formula	space group	system	method	remark	result
interstitial O in amorphous Ga-Zn oxide (Ga:Zn = 1:5)	-	at a site where it rests at charge 0 as a peroxide ion, with O bonded to Zn at 1.93 Å, Zn at 2.08 Å, and O bonded to Zn at 1.94 Å, Zn at 1.98 Å	HSE	a learned potential made the glass; not checked against measurements, and a related check on crystals missed; a single hole may be bound too weakly; one site in one model; includes a lasting rearrangement of the glass; a lower form of another sort isn't counted	effective correlation energy U -1.40 eV
vitreous Si4O5N2	-	one Ar atom, site of lowest insertion energy in one supercell, nearest atom of the unperturbed glass 3.21 Å from its center, tightest contact Ar–O 3.22 Å	r²SCAN+rVV10	not checked against measurements; a learned potential made the glass	solution energy (from the free gas, negative if bound) -0.28 eV; zero-point correction to the solution energy 0.01 eV
gas-phase oxidative addition CoCp(CO) + SiH2Cl2 → CoH(SiHCl2)Cp(CO)	-	-	collision-limit rate theory on ωB97M-V//ωB97X-D3(BJ)	this method missed its lab check on rates; no saddle was found, and the real rate may be far lower; needs a change of spin, so may be far slower; may be far slower at low pressure	log10 of an upper bound on the reaction probability per collision (400 °C, singlet path, high-pressure limit) -0.2
4H-carborundum	P63mc	Na_C center, 4H, C(h) site, q = +3, Na off-site in an interstitial-vacancy-like geometry, no phonon-carrier scattering, isotropic average	PBEsol (partly with r²SCAN force constants) + T-matrix and Boltzmann transport	the same calculation in r2SCAN missed its lab check on dopants that give free carriers; the defect's scattering is probably a little low; from a small supercell, whose images affect the defect strongly; rough, as a distortion around the defect is nearly unstable	lattice thermal conductivity at 300 K (1e17 defects/cm³) 421 W/(m K); lattice thermal conductivity at 300 K (1e18 defects/cm³) 395 W/(m K); lattice thermal conductivity at 300 K (1e19 defects/cm³) 292 W/(m K); lattice thermal conductivity at 300 K (1e20 defects/cm³) 126 W/(m K)
gas-phase release of a singly charged hydrogen cation from CH2OH⁺ to form HCHO	-	parent molecule: hydroxymethyl radical	ωB97M-V//ωB97X-D3(BJ)	not checked against measurements	dissociation energy at 0 K 7.22 eV
L21 Cu2HfAl	-	no grain boundaries, completely diffuse surface scattering, orientation average	PBEsol + a Boltzmann size-effect model	not checked against measurements; its bulk resistivity comes from a calculation that missed its lab check	thin-film resistivity at 295 K (5 nm thick) 24.6 μΩ cm; thin-film resistivity at 295 K (10 nm thick) 18.9 μΩ cm; thin-film resistivity at 295 K (20 nm thick) 15.9 μΩ cm; thin-film resistivity at 295 K (50 nm thick) 14.3 μΩ cm
rearranged form of hydroxylated hexagonal La2O3(0001), with OH, after adsorbing 3.3 HF per nm²	-	removal of one surface atom as LaF3(g), 1.20 nm² cell	RPBE//r²SCAN+rVV10	not checked against measurements; a rebuilt layer, which a real surface needn't reach; an upper bound	removal energy (at the easiest site found, with any ligands taken from the surface) 3.55 eV
*MoN(CO)2 → *MoN(CO) + *CO on β-Mo2N(001) (Mo/N-terminated)	-	-	harmonic transition-state theory on optB88-vdW//rev-vdW-DF2	the same calculation in rev-vdW-DF2 missed its lab check on barriers; the barrier may be far too high, as the path may not begin at the reactant's lowest pose; the saddle is mainly another motion than the bond's breaking	log10 of the forward rate constant in s⁻¹ (200 °C) 5.7; log10 of the forward rate constant in s⁻¹ (300 °C) 6.9; log10 of the forward rate constant in s⁻¹ (400 °C) 7.7; log10 of the backward rate constant in s⁻¹ (300 °C, per site at unit coverages) 8.2